Sn2ZnAuBa (I-4m2, #119) / DFT-r2SCAN / Sn 5s PDOS per atom integrated over occupied states: 1.6 / mean energy of the filled tin 5s states measured from the Fermi level: -7.45 eV / Sn 5p PDOS per atom integrated over occupied states: 3.5 / mean energy of the filled tin 5p states measured from the Fermi level: -2.69 eV
Pd3K2Se4 (Fddd, #70) / r2SCAN+rVV10 / calculated smallest direct band-gap energy Eg,dir: 1.01 eV
CuCaRb2Cl5 (Cmc21, #36) / r2SCAN+rVV10 / magnitude of the Cu quadrupole coupling constant: 31.4 MHz / highest-frequency Cu NQR line: 16.0 MHz
Pd2Sr6O (P21/c, #14) / DFT-r2SCAN / Pd 4d PDOS per atom integrated over occupied states: 9.7 / mean energy of the filled palladium 4d states measured from the Fermi level: -2.75 eV / O 2p PDOS per atom integrated over occupied states: 5.4 / mean energy of the filled oxygen 2p states measured from the Fermi level: -4.25 eV
LaIn3S6 (P21/m) / DFT-r2SCAN / single-crystal elastic constant C46: -1.0 GPa
GaRu2CaP (I4mm, #107) / DFT-r2SCAN / average Bader volume per Ca atom: 13.1 Å^3 / average Bader volume per Ru atom: 19.2 Å^3 / average Bader volume per Ga atom: 16.0 Å^3 / average Bader volume per P atom: 17.6 Å^3
Ir6TaTi5 (Immm, #71) / DFT-r2SCAN / Ti 3d PDOS per atom integrated over occupied states: 2.8 / mean energy of the filled titanium 3d states measured from the Fermi level: -2.69 eV / Ta 5d PDOS per atom integrated over occupied states: 4.1 / mean energy of the filled tantalum 5d states measured from the Fermi level: -2.60 eV / Ir 5d PDOS per atom integrated over occupied states: 7.9 / mean energy of the filled iridium 5d states measured from the Fermi level: -3.48 eV
Cs5P2I2 (Cmce, #64) / r2SCAN+rVV10 / calculated smallest direct band-gap energy Eg,dir: 0.33 eV / calculated energy gap including spin-orbit interaction: 0.18 eV
AmZnSbO (P4/nmm) / DFT-r2SCAN / imaginary part of the interband dielectric function at 3 eV: 7.6 / imaginary part of the interband dielectric function at 5 eV: 8.6
Sn3AgLa2 (Fmmm, #69) / DFT-r2SCAN / average Bader volume per La atom: 25.5 Å^3 / average Bader volume per Ag atom: 25.3 Å^3 / average Bader volume per Sn atom: 31.6 Å^3
titanium (Ti) (R-3m, #166) / DFT-r2SCAN / closest Ti–Ti contact distance: 2.87 Å
double perovskite NbScCa2O6 / DFT-HSE06 / calculated band gap Eg: 4.9 eV
Sn2In2CsBr7 (Imm2, #44) / r2SCAN+rVV10 shifted to the HSE06 gap / calculated absorption onset relative to the band gap: 0.00 eV / energy at which direct absorption first reaches 10 per micrometre: 2.30 eV / α at 589 nm (direct transitions only): 4.9 per μm / ideal solar conversion efficiency of a 0.5 micron thick PV cell without phonon-assisted absorption: 25.8 %
RhEuF6 (P-1, #2) / DFT-r2SCAN / on-site magnetic moment m_Eu: 6.03 Bohr magnetons / on-site magnetic moment m_Rh: -0.10 Bohr magnetons
InRh4La2Ge3 (P-4m2, #115) / DFT-r2SCAN / E_form: -0.9 eV atom⁻¹
La2InBi5 (Cmmm) / r2SCAN+rVV10 / La 5d PDOS at EF (states/eV/La atom): 0.40 / La 4f PDOS at EF (states/eV/La atom): 0.18 / In 5s PDOS at EF (states/eV/In atom): 0.15 / In 5p PDOS at EF (states/eV/In atom): 0.39 / Bi 6s PDOS at EF (states/eV/Bi atom): 0.031 / Bi 6p PDOS at EF (states/eV/Bi atom): 0.45
TaNbMo2B4 (Amm2) / DFT-r2SCAN / cell volume per atom: 11 Å^3/atom
Bi12InPt4 (Im-3, #204) / r2SCAN+rVV10 / cell volume per atom: 28 Å^3/atom
In2SiF8 (C2/m) / r2SCAN+rVV10 / calculated density: 4.30 g/cc
NpLi3S3 (R-3, #148) / DFT-r2SCAN / me* (DOS): 9.9 m0 / conduction band effective density of states Nc at 300 K: 7.8e+20 per cm³ / energy difference from the first conduction band to the next with the same spin: 0.00 eV / effective mass of holes: 7.9 m0 / valence band DOS mass: 6.6 m0 / effective density of states in the valence band at 300 K: 4.3e+20 per cm³
Ag8P (I4/mmm, #139) / DFT-r2SCAN / real permittivity ε′ at 633 nm: -14 / absorptive part ε2 of the complex permittivity for 633 nm light: 13
HfLa3K3Te8 (R-3m, #166) / r2SCAN+rVV10 / cell volume per atom: 39 Å^3/atom
Ag6Pd6Sr (Immm, #71) / DFT-r2SCAN / intraband plasma frequency: 4.54 eV / RMS Fermi velocity: 6.53 ×10⁵ m/s / interconnect figure of merit ρλ: 16.3 ×10⁻¹⁶ Ω m² / plasma frequency along the direction where it is lowest: 4.25 eV / maximum Drude plasma frequency: 4.78 eV / resistivity scaling figure of merit ρλ for the best axis: 14.4 ×10⁻¹⁶ Ω m²
Ba6GeP2 (C2/m) / r2SCAN+rVV10 / average Bader volume per Ba atom: 43.4 Å^3 / average Bader volume per Ge atom: 62.2 Å^3 / average Bader volume per P atom: 49.4 Å^3